First-principles data

Ru(0001)-(2×2) with 0.25 ML of O in hcp sites, surface Ru atom (bonded to 9 Ru, and to Cl of the adsorbate; 1.2 Å below the adsorbate-free surface's top heavy atom) beside intact adsorbed SiMe2Cl2, coverage 0.99 × 10¹⁴ cm⁻² / r²SCAN on r²SCAN+rVV10 geometries (remark: at best metastable, as a reacted form is lower) / Bader charge of Ru (ground state) 0.07 e / Bader charge of Ru (with the core hole, counting its charge) -0.22 e